First-principles data

Li6Sb2Se5S (P1) | PET-OMat-S (machine-learned potential) | heat of formation: -0.88 eV atom⁻¹